Crystal	System	Theory	Remark	O 1s binding energy shift with respect to the corresponding site in the pristine bulk [eV]	O 1s binding energy minus its site-averaged value in the defect-free lattice [eV]
m-hafnium oxide	complex formed by the F interstitial and the H interstitial, charge 0, atom: O with 1 H at 0.97 Å, 3 Hf at 2.19 to 2.35 Å, 1 F at 2.24 Å and 2 O at 2.50 to 2.68 Å, 1.0 Å from the defect	PBEsol ΔSCF on r²SCAN geometries	such values missed their lab check	1.76	1.52